Calculated properties

When BaCaTi₂O₆ in P4/mmm, no. 123 (-2% strain applied along the [001] axis) is calculated with PET-OMAD-S (machine-learned potential), the strain energy is 4.281 meV atom⁻¹ and the uniaxial stress σ (positive in tension) is -5.939 GPa.